Calculated properties

1. F-substituted 2H-MoSe<sub>2</sub> (P63/mmc, 2.08% of Se replaced, N_F = 6.7×10²⁰ cm⁻³), bulk layered crystal, periodic array of neutral dopants, at the undoped r2SCAN+rVV10 lattice, site symmetry m: r²SCAN+rVV10 (remark: not checked against measurements; another form is close in energy, and other methods may prefer it) mean nearest-neighbor distance of F 2.335 Å, shortest nearest-neighbor distance of F 2.165 Å, longest nearest-neighbor distance of F 2.676 Å, displacement of F from the lattice site 0.47 Å, magnetic moment per dopant 1 μB, mean nearest-neighbor distance of the replaced atom in the undoped host 2.530 Å